PBEsol ΔSCF on r²SCAN+rVV10 geometries gives a surface Al atom (bonded to 5 O, and to F of the adsorbate; 2.1 Å below the adsorbate-free surface's top heavy atom) beside intact adsorbed CH2F2 on amorphous Al2O3 with 7.2 OH per nm² (coverage 0.90 per nm²) (remark: its lab check passed, but had no case like this; one small patch, and a learned potential made the glass; the surface is metastable, as it has a lower form; its calibration, in a metal, may not carry over) an Al 2p3/2 BE (vs. E_vac of the adsorbate-free surface, one-point calibration to experiment) of 79.81 eV.
PBEsol ΔSCF on r²SCAN+rVV10 geometries gives a surface Al atom (bonded to 8 Al, and to Mo of the adsorbate; level with the adsorbate-free surface's top heavy atom; one of 2 alike) beside the adsorbed product of the step MoCl5 → MoCl4* + Cl* on Al(111) (clean surface) (adsorbate coverage of 0.91 per nm²) (remark: its lab check passed, but had no case like this; the product may have lower forms) an Al 2p3/2 core-level binding energy relative to E_F (calibrated against one experimental peak) of 72.58 eV and a ΔE_B(Al 2p3/2) relative to the substrate line of -0.07 eV.
RPBE ΔSCF on r²SCAN+rVV10 geometries predicts that a surface Al atom (bonded to 6 Ru and Al, and to 2 F of the adsorbate; 0.2 Å above the adsorbate-free surface's top heavy atom) beside reacted WF6 (split into F4W (on Al and Ru) and 2 × F (on Al and Ru)) on pristine RuAl(110) (adsorbate coverage of 1.00 per nm²) (remark: its lab check passed, but had no case like this; its calibration, in a metal, may not carry over; other products may be lower) has an Al 2p3/2 core-level binding energy relative to E_F (calibrated against one experimental peak) of 73.01 eV.
r²SCAN ΔSCF on r²SCAN+rVV10 geometries gives an Al atom (bonded to 2 C and Cl, and to O of the surface) of intact adsorbed AlMe2Cl on HfO2 (amorphous, 6.7 surface OH per nm²) (adsorbate coverage of 0.84 per nm²) (remark: its lab check passed, but had no case like this; one small patch, and a learned potential made the glass; its calibration, in a metal, may not carry over) an Al 2p3/2 BE (vs. E_vac of the adsorbate-free surface, one-point calibration to experiment) of 77.48 eV.